With RPBE, we obtain for Zn substituting for Cu at the Σ5 (310)[001] symmetric tilt grain boundary in θ-CuAl2 (1.1 solute atoms per nm²) (remark: not checked against measurements; may include another fault beside the boundary; the solute's site lies off the boundary plane) a segregation energy relative to the equivalent site in bulk CuAl₂ (negative if bound), most stable site of -0.01 eV.